Simulation summary

formula & method & remark & log10 of the tunneling current density at breakdown [A/cm²] \\
\hline
7 µm thick 2H-SiC layer with a doping concentration of 2 × 10¹⁵ cm⁻³ & VASP (mBJ) & an upper limit & -20 \\
30 µm of 3C-BN, doped to 2e15 cm⁻³ & Band-to-band tunnelling model with HSE06 gap and PBE momentum matrix elements & an upper limit & -20 \\
20-µm-thick 3C-C drift layer doped to 2.8 × 10¹⁶ cm⁻³ & Quantum ESPRESSO (PBE) & an upper limit & -20 \\
20 µm thick 2H-BP layer with a doping concentration of 4 × 10¹⁵ cm⁻³ & VASP (PBE) & an upper limit & -20 \\
Ga2AsP region 1.7 µm thick with a doping level of 1 × 10¹⁵ cm⁻³ & band-to-band tunnelling in the simulated diode, from HSE06-matched PBE bands & an upper limit & -20 \\